Simulation summary

Compound  Method  Remark  Formation energy of the neutral defect under W-rich conditions, with μ_Cl referenced to Cl2 gas [eV]  Formation energy of the neutral defect under Se-rich conditions, with μ_Cl referenced to Cl2 gas [eV]
Cl-on-Se substitutional defect in unsupported monolayer 2H-WSe2 subjected to 2% equibiaxial compression  r2SCAN+rVV10  a lower bound, as the guest's own compounds aren't counted; not checked against measurements  0.25  1.04